First-principles data

Li$_{2}$TiBr$_{6}$ (P-31m) by MACE-MPA-0+D3(BJ) (machine-learned potential) -> G$_{H}$ 10.58 GPa, VRH Young's modulus 26.63 GPa, elastic modulus C$_{11}$ 48.88 GPa, elastic modulus C$_{12}$ 12.15 GPa, elastic modulus C$_{13}$ 4.53 GPa, elastic modulus C$_{33}$ 31.39 GPa
Ta$_{2}$W$_{3}$Pb (Cmmm) by PET-OMAD-S (machine-learned potential) -> G$_{H}$ 58.54 GPa, VRH Young's modulus 160.9 GPa, Poisson's ratio (Hill) 0.375, polycrystalline longitudinal sound velocity 4.039 km/s, polycrystalline shear wave velocity 1.808 km/s, Θ$_{D}$ (elastic) 234.7 K
Ta3SnO8 (P2) by PET-OMat-S (machine-learned potential) -> G$_{H}$ 48.46 GPa, VRH Young's modulus 129.4 GPa, Poisson's ratio (Hill) 0.335, polycrystalline longitudinal sound velocity 4.832 km/s, polycrystalline shear wave velocity 2.405 km/s, Θ$_{D}$ (elastic) 341.4 K
HRhS$_{2}$ (Pmn2$_{1}$) by PET-MAD-S 1.6+D3(BJ) (machine-learned potential) -> G$_{H}$ 31.21 GPa, VRH Young's modulus 75.39 GPa, Poisson's ratio (Hill) 0.208